Calculated properties

ωB97X-D3(BJ) run on gaseous Cr(CO)5(PF3), name: pentacarbonyl(trifluorophosphine)chromium finished: central atom–ligand distance d(Cr–C) = 1.902 Å, Cr–P separation = 2.191 Å, smallest C–Cr–C bond angle = 90 °, largest C–Cr–C bond angle = 180 °, θ_min(C–Cr–P) = 89 °, largest angle subtended at Cr by C and P = 179 °